First-principles data

Compound & Theory & Remark & Thermochemical threshold energy at 0 K [eV] \\
\hline
process AlH(CF$_3$)(g) + e⁻ → Al(CF$_3$)(g) + H⁺(g) + 2e⁻ & B2GP-PLYP-D3(BJ)//ωB97X-D3(BJ) & not checked against measurements & 15.41 \\